Formula & Case & Method & Remark & Result \\
\hline
bare Ru(0001) slab & surface Ru atom (bonded to 9 Ru, and to C of the adsorbate; level with the adsorbate-free surface's top heavy atom) beside intact adsorbed CF3, adsorption density 0.99 nm⁻² & RPBE ΔSCF on r2SCAN+rVV10 geometries & its lab check passed, but had no case like this & Ru 3d5/2 binding energy (referenced to the Fermi level, calibrated to one measured line) 279.76 eV; Ru 3d5/2 BE shift from the substrate signal -0.24 eV \\
pristine RuAl (110) facet & surface Ru atom (bonded to H, 6 Al and 4 Ru; 0.1 Å above the adsorbate-free surface's top heavy atom) beside reacted AlHMe2 (split into C2H6Al (on Ru) and H (on Ru)), adsorption density 1.00 nm⁻² & PBEsol ΔSCF on r2SCAN+rVV10 geometries & its lab check passed, but had no case like this; its calibration, in a metal, may not carry over; other products may be lower & Ru 3d5/2 binding energy (referenced to the Fermi level, calibrated to one measured line) 278.62 eV \\